{"compound": "Be2Sn2PAs3", "space_group": "C2", "system": "under biaxial strain of -1.5% in the (001) plane", "method": "DFT-r2SCAN", "computed bandgap [eV]": 0.89}
{"compound": "TiIrAgGa", "space_group": "F-43m", "method": "DFT-HSE06", "computed bandgap [eV]": 0.00}
{"compound": "HfZr2O6", "space_group": "Cm", "method": "DFT-HSE06", "computed bandgap [eV]": 5.58}
{"compound": "TiNiIn", "space_group": "P63/mmc", "method": "DFT-r2SCAN", "computed bandgap [eV]": 0.00}